DFT results

* Pca2₁ ZrO₂ with 6.25% La on cation sites and 3.12% F on anion sites, stress-free, one quasi-random Zr30La2O62F2 cell: HSE06 on r²SCAN+rVV10 geometries (remark: not checked against measurements) calculated band gap (counting any defect levels) 5.50 eV
* B1 SrO with 1 substitutional Be on the Sr sublattice per 16-formula-unit supercell, stress-free, space group R3m: HSE06 on r²SCAN+rVV10 geometries (remark: not checked against measurements) calculated band gap 4.95 eV
* Lu-doped antipolar orthorhombic Pbca Hf₀.₅Zr₀.₅O₂ with 6.25% Lu on the cation sites and 1.56% charge-compensating O vacancies on the O sites, clamped to the polar phase's (001) plane at +2% biaxial strain, in its own lowest orientation, one quasi-random Hf15Zr15Lu2O63 cell: LDA (remark: not checked against measurements) calculated band gap (counting any defect levels) 3.43 eV
* wurtzite AlN with In on 4.17% of the cation sites and Gd on 4.17% of the cation sites, stress-free, one quasi-random Al44In2Gd2N48 cell, lowest unconstrained path found for polarization reversal in 48 formula units: HSE06 on r²SCAN+rVV10 geometries (remark: 4f levels left out) calculated band gap (at the transition state) 4.37 eV
* rutile-type TiO₂ with 1 In and 1 V substituted on the Ti sublattice per 16-formula-unit cell, lowest arrangement found, stress-free, space group Cm: HSE06 on r²SCAN+rVV10 geometries (remark: not checked against measurements) calculated band gap 3.06 eV
* wz-ZnS with a cation-site Cd concentration of 16.7%, stress-free, one quasi-random Zn40Cd8S48 cell, lowest unconstrained path found for polarization reversal in 48 formula units: HSE06 on r²SCAN+rVV10 geometries calculated band gap (at the transition state) 3.17 eV
* Pca21 HfO₂ with S replacing 1.56% of the anions, stress-free, Hf32O63S cell, uniform polarization reversal with oxygen crossing the cation planes, through Pbcm: HSE06 on r²SCAN+rVV10 geometries calculated band gap (at the transition state) 5.05 eV
* Al/Nb-codoped HfO₂ in the antipolar Pbca phase, 6.25 cation% Al and 6.25 cation% Nb, clamped to the polar phase's (001) plane at +2% biaxial strain, in its own lowest orientation, one quasi-random Hf28Al2Nb2O64 cell: HSE06 on r²SCAN+rVV10 geometries (remark: not checked against measurements) calculated band gap (counting any defect levels) 4.54 eV
* bilayer of GaSe-type GaInS2 (S-In-Ga-S from the bottom) on PtSe2 in AbC AccA stacking, sites lettered from the bottom, anions in capitals, strained to a common lattice: optB86b-vdW (remark: not checked against measurements) calculated band gap 1.06 eV
* wurtzite-type ZnO containing Ga at 4.17% of cation sites and charge-balancing cation vacancies at 2.08% of cation sites, stress-free, one quasi-random Zn45Ga2O48 cell: HSE06 on r²SCAN+rVV10 geometries (remark: this method missed its lab check) calculated band gap (counting any defect levels) 2.40 eV
* Sr-doped antipolar orthorhombic Pbca Hf₀.₇₅Zr₀.₂₅O₂ with 6.25% Sr on the cation sites and 3.12% charge-compensating O vacancies on the O sites, stress-free, one quasi-random Hf23Zr7Sr2O62 cell: HSE06 on r²SCAN+rVV10 geometries (remark: not checked against measurements) calculated band gap (counting any defect levels) 5.55 eV
* zb Zn₀.₆₇Mg₀.₃₃O with 8.33% anion substitution by S, stress-free, one quasi-random Zn32Mg16O44S4 cell: PBEsol (remark: the same calculation in HSE06 missed its lab check) calculated band gap (counting any defect levels) 1.27 eV